formula & space group & case & theory & remark & result \\
\hline
ZrSHCl & R3m & sheet, layer number N = 1 & DFT-PBEsol & - & hole effective mass (harmonic mean over directions) 0.587 mₑ \\
HfTi$_{2}$SiO$_{8}$ & Cmm2 & neutral missing O atom (VO) (next to 1 Hf and 2 Ti), simulation box of 48 atoms & DFT-PBEsol & doubtful: the moment doesn't fit the electron count, so bands are partly filled on this k-mesh & total spin moment m$_{s}$ of the cell 1.778 Bohr magnetons; maximum local spin moment 0.454 Bohr magnetons \\
TiPt$_{4}$Se$_{10}$ & P-3m1 & Bi replacing Pt (BiPt) (site 1 of 2), 1-in-12 replacement & r2SCAN+D3(BJ) & - & electronic DOS in a window of about ±0.4 eV centered on the Fermi energy 0.243 states/eV per atom \\
LaYPd$_{6}$ & P4/mmm & - & DFT-r2SCAN & - & lattice parameter along the a axis 4.157 Å; c-axis length 8.277 Å \\
CuIn2Sb2 & P21/c & - & PET-OMAD-S (machine-learned potential) & - & lowest optical phonon frequency at Γ (imaginary shown as negative) 34.48 1/cm \\
ZrAuGe2 & P4/mmm & - & SG4 & - & electronic DOS in a window of about ±0.4 eV centered on the Fermi energy 0.450 states/eV per atom \\
Nb2MoGa2 & P4/mbm & - & optB88-vdW & - & electronic DOS in a window of about ±0.2 eV centered on the Fermi energy 0.383 states/eV per atom \\
YAg2In & - & (110) film, about 10 Å thick, with Au for the outermost Ag & HSEsol & - & electronic DOS in a window of about ±0.2 eV centered on the Fermi energy 0.361 states/eV per atom \\
D88 Ti$_{5}$Si$_{3}$ & - & C replacing Si (CSi), 5.56% C doping & DFT-PBEsol & - & electronic DOS in a window of about ±0.4 eV centered on the Fermi energy 0.695 states/eV per atom \\
SrMgPd & Pnma & (100) surface, t$_{film}$ = 11.3 Å & DFT-PBEsol & - & calculated energy band gap 0.00 eV \\
zinc-blende CdTe & F-43m & Sr replacing Cd (SrCd), 1-in-16 replacement & r2SCAN-L & doubtful: it includes the strain energy of another functional's geometry & ΔE$_{sub}$ -1.87 eV \\
Sc$_{5}$Co$_{4}$Ga & P4/mmm & (110) surface, t$_{film}$ = 8.8 Å & DFT-r2SCAN & - & surface energy σ 1.73 J m-2 \\
SrPt2B & P3212 & C substituting for B, 1 in 9 & DFT-HSE06 & - & electronic DOS in a window of about ±0.4 eV centered on the Fermi energy 0.292 states/eV per atom \\
BiGaO$_{3}$ & R-3 & (11-20) surface, t$_{film}$ = 10.3 Å & optPBE-vdW & - & electron affinity (EA) 3.43 eV \\
inverse Heusler Mn$_{2}$CoSb & - & neutral Mn on the Sb site (MnSb), simulation box of 32 atoms & DFT (LDA) & doubtful & total spin moment m$_{s}$ of the cell 33.99 Bohr magnetons \\
UIrSi & Pnma & neutral He interstitial (He$_{\mathrm{i}}$), simulation box of 24 atoms & PBEsol+D3(BJ) & - & electronic DOS in a window of about ±0.4 eV centered on the Fermi energy 1.670 states/eV per atom; near-E$_{F}$ spin polarization 46.79 %; total spin moment m$_{s}$ of the cell 9.56 Bohr magnetons \\